First-principles data

With r2SCAN+rVV10, we obtain for the (1 0 0) surface of rock salt scandium monobismuthide (Fm-3m, No. 225) a surface energy σ of 0.68 J/m^2. Calculations on the (1 1 0) surface of Ru4SrSb12 (Im-3, No. 204) with DFT (r2SCAN) yield a surface energy σ of 0.98 J/m^2. With DFT (r2SCAN), we obtain for the (1 3 1) surface of Ta2Ti4C5 (C2/m, No. 12) a surface energy σ of 2.12 J/m^2. Calculations on the (1 0 1) surface of TaGe (Pnma, No. 62) with DFT (r2SCAN) yield a surface energy σ of 1.31 J/m^2.